Compound, Symmetry, System, Functional, Remark, Result
Cu2HgSiSe2Te2, Fmm2, -, DFT-HSE06, -, ΔH_f -0.32 eV atom⁻¹
orthorhombic Sc₆Rh₅Ge, "Immm, no. 71", "(001) slab, film thickness 13.7 Å", DFT (LDA), -, work function φ 3.46 eV
hexagonal Sc₃PtGa₂Al₃, "P6̄2m, no. 189", "neutral aluminum self-interstitial, 27-atom simulation cell", rMS-RPBEl, -, density of states N(E) averaged over approximately E_F ± 0.4 eV 0.380 states/eV per atom
Sr2CoPtN, P4/mmm, -, AM05, -, density of states N(E) averaged over approximately E_F ± 0.4 eV 0.583 states/eV per atom
triclinic Hg₇ZnAsTe₇, "P1, no. 1", closely spaced dopants, GAM, -, theoretical highest occupied to lowest unoccupied eigenvalue gap 0.000 eV
NaLiBeGeSe4, I-4, -, DFT-PBEsol, -, elastic Debye temperature θ_D 220.1 K
monoclinic In₈Sn₃, "C2/m, no. 12", "(110) slab, film thickness 13.0 Å", DFT-PBEsol, doubtful, density of states N(E) averaged over approximately E_F ± 0.2 eV 0.451 states/eV per atom
orthorhombic SrAu₂SnS₄, "I222, no. 23", -, DFT-PBEsol, -, theoretical bandgap 0.62 eV